GdAlO3 (space group Imma), neutral gadolinium vacancy defect (Vac_Gd), 40-atom cell, μ_i = μ_i(pure element) by DFT-HSE06 (remark: doubtful: it includes the strain energy of another functional's geometry) → E_form 14.26 eV
LiMgCl2Br (space group P21/m), neutral Mg vacancy, 30-atom cell, from the pure elements by vdW-DF-cx (remark: doubtful: it includes the strain energy of another functional's geometry) → E_form 6.99 eV
MgSc6SnN8 (space group P-42m), neutral nitrogen vacancy defect (Vac_N) (next to 3 Sc and 1 Sn), 32-atom cell, μ_i = μ_i(pure element) by DFT-r2SCAN → E_form 3.03 eV
NiMoF6 (space group R-3), neutral copper interstitial defect (Cu_i), 32-atom cell, μ_i = μ_i(pure element) by AM05 (remark: doubtful: it includes the strain energy of another functional's geometry) → E_form 2.50 eV
SrAg2Zn (space group R3m), neutral hydrogen interstitial defect (H_i), 32-atom cell, μ_i = μ_i(pure element) by DFT (LDA) (remark: doubtful: it includes the strain energy of another functional's geometry) → E_form -0.43 eV
Ga3Al2P2Sb3 (space group R3m), neutral Ga-on-Al antisite (next to 3 P and 1 Sb), 30-atom cell, from the pure elements by DFT (LDA) → E_form 0.38 eV
Zr2AlC (space group R-3m), neutral zirconium antisite on the aluminum site (Zr_Al), 28-atom cell, μ_i = μ_i(pure element) by DFT-HSE06 (remark: doubtful: it includes the strain energy of another functional's geometry) → E_form 1.46 eV
RhPdCuAl (space group F-43m), neutral rhodium vacancy defect (Vac_Rh), 32-atom cell, μ_i = μ_i(pure element) by DFT-HSE06 (remark: doubtful: it includes the strain energy of another functional's geometry) → E_form 1.69 eV
Zr5Sb3Se (space group P63/mcm), neutral zirconium vacancy defect (Vac_Zr) (5-fold site), 36-atom cell, μ_i = μ_i(pure element) by DFT-HSE06 (remark: doubtful: it includes the strain energy of another functional's geometry) → E_form 1.17 eV
Fe9Pt2Ni (space group P4/mmm), neutral iron vacancy defect (Vac_Fe) (site 1 of 4), 48-atom cell, μ_i = μ_i(pure element) by PET-OMat-S (machine-learned potential) → E_form 1.47 eV
TiTaAlC (space group P-6m2), neutral neon interstitial defect (Ne_i), 32-atom cell, μ_i = μ_i(pure element) by DFT-r2SCAN → E_form 5.43 eV
AgBiSBr2 (space group Cmcm), neutral Ag vacancy, 30-atom cell, from the pure elements by DFT-r2SCAN (remark: doubtful: it includes the strain energy of another functional's geometry) → E_form 0.66 eV
ordered Nb2W0.5Mo2.5 (space group P4/mmm), neutral niobium antisite on the tungsten site (Nb_W), 40-atom cell, μ_i = μ_i(pure element) by PET-OMat-S (machine-learned potential) → E_form -0.12 eV
Nb5Ru3 (space group P4/mmm), neutral niobium antisite on the ruthenium site (Nb_Ru) (site 1 of 2), 32-atom cell, Ru-rich growth conditions by DFT-r2SCAN → E_form 0.04 eV
Pa3As4 (space group I-43d), neutral As interstitial, 28-atom cell, As-rich by DFT-PBEsol → E_form 2.18 eV
Hf8C3N3 (space group P-1), neutral hafnium vacancy defect (Vac_Hf) (site 2 of 5), 28-atom cell, μ_i = μ_i(pure element) by r2SCAN+SOC (remark: doubtful: it includes the strain energy of another functional's geometry) → E_form 3.21 eV